First-principles data

Within HSE, Y2GaSi2 in #127 is found to have a shear modulus (VRH average) of 54.24 GPa, a Hill-averaged Young's modulus of 131.5 GPa, a C11 of 107.0 GPa, a C12 of 47.77 GPa, a C13 of 56.07 GPa and a C33 of 172.4 GPa.
RbCdYBrCl5 in #1 was studied in PET-MAD-S 1.6 (machine-learned potential), where its shear modulus (VRH average) equals 5.71 GPa, its Hill-averaged Young's modulus equals 15.12 GPa, its ω_max(Γ) of the simulation cell equals 258.5 cm-1, its mixing enthalpy with respect to P312 RbCdYBr6 and P312 RbCdYCl6 equals -1.696 meV atom⁻¹, its ν_VRH equals 0.324 and its polycrystalline longitudinal elastic wave velocity vl equals 2.715 km s⁻¹.